Compound  Symmetry  Method  Cell volume per atom [Å^3/atom]
NaScC2O6  R-3, no. 148  DFT-HSE06  11